Calculated properties

Q: What does GGA-PBEsol give for Sc,Mo-codoped polar orthorhombic ZrO<sub>2</sub> (Pca2₁) with 6.25% Sc and 3.12% Mo on the cation sites (0 GPa, one Zr<sub>29</sub>Sc<sub>2</sub>MoO<sub>64</sub> quasirandom supercell, spatially uniform +P to −P switching, tetragonal pathway) (remark: not checked against measurements)?
A: The switching barrier is 33.7 meV per formula unit, the energy of the reversed state relative to the start, with the dopants left in place is -0.6 meV per formula unit and the spontaneous polarization (half the charge switched along c) is 53.8 μC/cm².

Task: estimate the HSE06 on r2SCAN+rVV10 geometries result for ZrO<sub>2</sub> (polar orthorhombic, No. 29) doped with La on 6.25% of cation sites and F on 3.12% of anion sites (all stresses relaxed to zero, one SQS model Zr<sub>30</sub>La<sub>2</sub>O<sub>62</sub>F<sub>2</sub>, homogeneous (not domain-wall) switching with polar and spacer layers swapped) (remark: not checked against measurements).
Answer: switching barrier 45.8 meV per formula unit

Task: estimate the DFT-LDA result for wurtzite AlN with Zn on 8.33% of the cation sites and Hf on 8.33% of the cation sites ((0001) film at 0% biaxial strain, one quasi-random Al40Zn4Hf4N48 cell, uniform polarization reversal through the layered hexagonal structure) (remark: not checked against measurements).
Answer: switching barrier 330.8 meV per formula unit, energy of the reversed state relative to the start, with the dopants left in place 1.3 meV per formula unit and spontaneous polarization (half the charge switched along c) 126.5 μC/cm²

Q: What does HSE06 on r2SCAN+rVV10 geometries give for polar orthorhombic (Pca21) ZrO2 with La on 6.25% of the cation sites and W on 3.12% of the cation sites (stress-free, one quasi-random Zr29La2WO64 cell, uniform polarization reversal with oxygen crossing the cation planes, through Pbcm) (remark: not checked against measurements)?
A: The switching barrier is 154.8 meV per formula unit.